Computed values

| formula | space group | functional | result | experiment |
|---|---|---|---|---|
| Rb₃LaI₆ (rubidium lanthanum iodide) | R3 | HSE06 | theoretical minimum direct band gap 4.79 eV | - |
| dolomite CaMg(CO₃)₂ | R3̄ | GGA-PBE | theoretical minimum direct band gap 5.49 eV | - |
| IrSI | F-43m | r2SCAN+D3 | theoretical minimum direct band gap 1.35 eV | - |
| Y₂HgO₄ (yttrium mercury oxide) | Fd3̄m | GGA-PBE | theoretical minimum direct band gap 1.26 eV | - |
| K₂Pb₂S₃ (potassium lead sulfide) | R32 | HSE06 | theoretical minimum direct band gap 2.41 eV | - |
| Rb₂SeBr₂F₄ | I4/mmm | r2SCAN+rVV10 | theoretical minimum direct band gap 2.13 eV | - |
| demicheleite-(Cl) (BiSCl) | - | HSE06+D3 | theoretical minimum direct band gap 2.58 eV; crystal density 6.26 g/cm³; energy above the lowest-energy combination of other phases -27 meV/atom | band gap 1.89 eV (SbSI type), density 6.04 g/cm³ (298 K, X-ray) |
| LiBaLaWO₆ | P1 | HSE06 | theoretical minimum direct band gap 4.74 eV; theoretical Eg (with SOC) 4.67 eV; crystal density 7.16 g/cm³; energy above the lowest-energy combination of other phases 27 meV/atom | - |
| orthorhombic perovskite KCdF₃ | - | HSE06 | theoretical minimum direct band gap 5.42 eV | - |
| Li₂SiF₆ | P4₂/mnm | HSE06 | theoretical minimum direct band gap 10.70 eV; crystal density 2.97 g/cm³; energy above the lowest-energy combination of other phases 6 meV/atom | Li2SiF6 (hexagonal, P321): density 2.8 g/cm³ |
| Li₃CuSiO₄ | Fmm2 | HSE06 | theoretical minimum direct band gap 4.90 eV | - |
| NaBiO₃ (sodium bismuth oxide) | R3c | HSE06 | theoretical minimum direct band gap 1.40 eV | - |
| BaHfCl₆ (barium hafnium chloride) | Fddd | GGA-PBE | theoretical minimum direct band gap 4.04 eV | - |
| P₄O₉ | R3̄c | r2SCAN+rVV10 | theoretical minimum direct band gap 5.95 eV | - |
| Lu₂BiS₃Cl₃ | Pmmn | HSE06 | theoretical minimum direct band gap 2.78 eV | - |
| CdTeO3 | Pnma | GGA-PBE | theoretical minimum direct band gap 2.86 eV | - |